Calculated properties

H in place of one Rh atom 1.2 Å below the Rh(110) surface, H sits at the side of the vacancy, whose formation is included; r2SCAN+rVV10 on rescaled rev-vdW-DF2 geometries (remark: the same calculation in rev-vdW-DF2 missed its lab check on pure metals); substitution energy (H taken from gaseous ½ H2, Rh returned to solid Rh): 0.99 eV; segregation energy (from the like site 5.2 Å deep, negative if this site is favored): -0.56 eV
a-In-Zn-O (cation ratio In:Zn = 1:3), O atom (bonded to 2 In and 2 Zn; 3.90 Å from the defect) (the lower in shift of 2 such) at an O vacancy with one H 4.1 Å away (charge -1; as H on metal; the missing O was bonded to 1 In and 3 Zn; the metals nearest to the vacant site are In at 1.4 Å, Zn at 1.8 Å, Zn at 2.1 Å, Zn at 2.7 Å and Zn at 3.3 Å); r2SCAN meta-GGA (remark: not checked against measurements; a learned potential made the glass; it may ionize in a larger cell; metals trap two of the electrons, and in HSE06 such forms are almost never as stable as charge +1; without the cell's charged background, about 0.2 eV higher per unit of positive charge; with the core hole its sign may differ); initial-state O 1s binding-energy shift (relative to its element's mean in the defect-free film): -0.04 eV; initial-state O 1s binding-energy shift (relative to the same atom without the defect): 0.08 eV
reaction Si3H8* → SiH3SiH2* + SiH3* on Si-terminated tetragonal MoSi2(112) precovered with 3.6 (Cp) per nm², A = 1.65 nm²; rev-vdW-DF2 (remark: this method missed its lab check on clean surfaces' barriers; the layer rearranges into a higher form than its reference, and a lower one may exist; the barrier may be too high, as the path starts above the reactants' lowest state; the search may have missed a lower arrangement of the layer); reverse activation barrier from the separately adsorbed products: 1.53 eV
NH<sub>2</sub>-terminated α-cristobalite SiO<sub>2</sub>(101) at 4.9 NH<sub>2</sub> nm⁻², etch step (*O)SiF3 + H2O(g) → *OH + SiF3(OH)(g) (H2O breaking the last Si-O back bond; once the site has reacted with 2 HF), in-plane cell area of 1.63 nm²; HSE06-D3(BJ)//r2SCAN+rVV10 with a CCSD(T) cluster correction (remark: not checked against measurements; the surface is metastable, as it has a lower form); adsorption energy before reaction (negative if bound): -0.45 eV; reaction energy (from the separated reactants to the separated products): 0.59 eV; reaction energy (from the separated reactants to the adsorbed products, before desorption): -0.22 eV
CdTe, pair made of a F-for-Te substitution and a Cd vacancy, charge +1, Cs symmetry, local vibrational mode: the highest of 2 found about its light atoms, an asymmetric Cd-F-Cd stretch; r2SCAN meta-GGA (remark: the structure may be metastable in r2SCAN); harmonic wavenumber: 362 cm-1; harmonic wavenumber (64-site cell, one k-point): 363 cm-1
cubic Si in Fd-3m, chromium on the silicon site at the undissociated screw dislocation, Burgers vector 1/2⟨110⟩, line along ⟨110⟩, core structure: glide set, reconstructed with a double period, one defect per 15.4 Å of line; r2SCAN meta-GGA; distance from Cr to its nearest atom (in the bulk, charge 0): 2.41 Å; Löwdin charge of Cr (in the bulk, charge 0): 0.72 e; Hirshfeld moment of Cr (in the bulk, charge 0): 2.75 μB; relaxation volume (in the bulk, charge 0): 3.4 Å³
reaction Ru(dmpd)2* + O* → Ru(CH3C(CH)CHC(CH2)CH3)(dmpd)* + OH* on Ru(0001) precovered with 7.5 O per nm², 1.59 nm² cell, dmpd: 2,4-dimethylpentadienyl; RPBE//rev-vdW-DF2; activation barrier from the separately adsorbed reactants: 2.04 eV
Si<sub>3</sub>N<sub>4</sub>, N knock-on, β-Si<sub>3</sub>N<sub>4</sub>, site on a C<sub>3</sub> axis, CN = 3 (Si), 182-atom cell, T = 0 K, E<sub>PKA</sub> = 46.9 eV, initial velocity ≈3° off [10-10], 6° from a PKA→neighbor bond, impact parameter b = 0.2 Å to Si at 1.7 Å along the path, one MD run; r2SCAN molecular dynamics; time of the highest potential energy: 67.4 fs; distance of the struck atom from its site (at the highest potential energy): 1.79 Å; closest N-N approach in the cell: 1.26 Å; closest N-Si approach in the cell: 1.00 Å; closest Si-Si approach in the cell: 1.96 Å
amorphous In-Zn oxide (In:Zn = 1:2), In atom (neighbours O at 2.06, 2.10, 2.12, 2.18 and 2.23 Å; nearest metal Zn at 3.11 Å; 2.41 Å from the defect) at an O vacancy holding one H (charge 0; as H on metal; the missing O was bonded to 1 In and 3 Zn; nearest metals Zn at 2.0 Å, Zn at 2.3 Å, Zn at 2.3 Å, In at 2.4 Å and Zn at 2.7 Å); LAK on r2SCAN geometries (remark: not checked against measurements; a learned potential made the glass; it may ionize in a larger cell; the isotropic part lacks core polarization; this form is never the stable one in HSE06); isotropic ¹¹⁵In hyperfine coupling: -5.9 MHz; principal ¹¹⁵In hyperfine value (smallest in size): 1.6 MHz; principal ¹¹⁵In hyperfine value (middle in size): -8.6 MHz; principal ¹¹⁵In hyperfine value (largest in size): -10.8 MHz
surface reaction Zn(C<sub>2</sub>H<sub>5</sub>)<sub>2</sub>_ads → Zn(C<sub>2</sub>H<sub>5</sub>)_ads + C<sub>2</sub>H<sub>5</sub>_ads on Mo(110) with a Br precoverage of 5.3 × 10¹⁴ atoms/cm², A = 1.12 nm²; optB88-vdW//rev-vdW-DF2 (remark: the same calculation in rev-vdW-DF2 missed its lab check on clean surfaces' barriers; the layer rearranges into a higher form than its reference, and a lower one may exist); activation barrier from the adsorbed reactant: 0.07 eV; energy of the transition state relative to the gas-phase reactant: -1.13 eV; energy of the transition state less that on the clean surface, both relative to the gas: 0.56 eV
a-In-Zn-O (cation ratio In:Zn = 1:5), In atom (bonded to 4 O; 3.93 Å from the defect) at an O vacancy (charge 0; the missing O was bonded to 2 In and 2 Zn; nearest metals In at 1.2 Å, Zn at 2.0 Å, In at 2.5 Å, Zn at 2.7 Å and Zn at 3.6 Å); HSE06 on r2SCAN geometries (remark: such values missed their lab check, which had only other elements; a learned potential made the glass); quadrupole coupling C_Q of ¹¹⁵In: -182 MHz
Ar at the coincidence interface of Cu(111) with bcc Ta(110), one solute atom per 0.78 nm², matched at 14:10 surface cells, rotated by 10.2°, Ta strained by 3.1% and -2.7%; DFT (PBEsol) (remark: not checked against measurements; an idealized interface, with no sites tried inside the Ta); segregation energy from a substitutional site in bulk Cu (negative if bound) (most stable site): -0.51 eV